First-principles data

| formula | symmetry | theory | bulk modulus [GPa] |
|---|---|---|---|
| KTlSO4 | Pnma | PBEsol | 32 |